- substrate-free film of 7 cation layers cut parallel to (0001) from a wurtzite-type AlN crystal (P63mc), 2×2 surface cell, positive face with 3 OH⁻ added, negative face with 3 H⁺ added, 1 Ga replacing Al per 33 Å² cell, located in the middle layers: one-shot HSE06 on r²SCAN+rVV10 orbitals and geometries (remark: not checked against measurements) solution energy (taking up wurtzite GaN and giving off wurtzite AlN) 0.024 eV per Ga
- unsupported (001) nanosheet comprising 6 cationic layers of m-ZrO<sub>2</sub> (P21/c), 2×1 surface cell, unpassivated surfaces, 2 Ga_Zr and 1 V_O per 54 Å² supercell, dopants in the first (outermost) cation layer: r²SCAN on r²SCAN+rVV10 geometries (remark: not checked against measurements) solution energy per Ga, taking up β-Ga<sub>2</sub>O<sub>3</sub> and giving off monoclinic ZrO<sub>2</sub> 0.000 eV per Ga, change in vacuum-level discontinuity on dopant incorporation (surface near the dopants minus remote surface) -0.03 eV
- a free-standing (110) film of 6 cation layers cut from rutile (P42/mnm) SnO2, 2×1 cell, bare, doped with 2 Ga for Sn and 1 O vacancy per 43 Å² cell, dopants in the outermost cation layer: LDA on r²SCAN+rVV10 geometries (remark: not checked against measurements) solution energy (taking up β-Ga2O3 and giving off rutile SnO2) 0.385 eV per Ga, change in vacuum-level discontinuity on dopant incorporation (surface near the dopants minus remote surface) 0.09 eV
- a free-standing (001) film of 6 cation layers cut from polar orthorhombic (Pca21) Hf0.5Zr0.5O2, polar axis c, Hf and Zr in alternate planes, 1×2 cell, with 2 × (OH⁻ added on the positive face and H⁺ added on the negative face), doped with 2 Ga for Hf and 1 O vacancy per 53 Å² cell, dopants in the middle layers: r²SCAN+rVV10 (remark: not checked against measurements; the doped film is only metastable; includes a lasting rearrangement of the host; includes a rearrangement of a face) solution energy per Ga, taking up β-Ga<sub>2</sub>O<sub>3</sub> and giving off monoclinic HfO<sub>2</sub> 0.777 eV per Ga